DFT results

r²SCAN predicts that hexagonal ZnO (P63mc) with Br substituting for 2.78% of the O atoms (1.2×10²¹ cm⁻³) (periodic array of neutral dopants, at the undoped r2SCAN lattice, site symmetry 3m) (remark: not checked against measurements) has an avg. NN bond length at the Br atom of 2.453 Å, a length of the shortest bond to bromine of 2.438 Å, a longest first-neighbour distance around the bromine atom of 2.499 Å, a Br off-center displacement of 0.08 Å and an average first-shell distance around the replaced atom in the undoped lattice of 1.973 Å. r²SCAN predicts that β-Ga2O3:Br (C2/m) with [Br] = 3.2×10²¹ cm⁻³ (5.56% of the O sites) (periodic array of neutral dopants, site beside 3 Ga (1 of them tetrahedral), at the undoped r2SCAN lattice, site symmetry m) (remark: not checked against measurements; forms that distort the whole host were lower) has an avg. NN bond length at the Br atom of 2.430 Å, a length of the shortest bond to bromine of 2.422 Å, a longest first-neighbour distance around the bromine atom of 2.446 Å, a Br off-center displacement of 0.51 Å and an average first-shell distance around the replaced atom in the undoped lattice of 1.909 Å. r²SCAN gives hexagonal ZnO (P63mc) with Br substituting for 6.25% of the O atoms (2.6×10²¹ cm⁻³) (periodic array of neutral dopants, at the undoped r2SCAN lattice, site symmetry 3m) (remark: not checked against measurements) an avg. NN bond length at the Br atom of 2.410 Å, a length of the shortest bond to bromine of 2.381 Å, a longest first-neighbour distance around the bromine atom of 2.497 Å, a Br off-center displacement of 0.17 Å and an average first-shell distance around the replaced atom in the undoped lattice of 1.973 Å.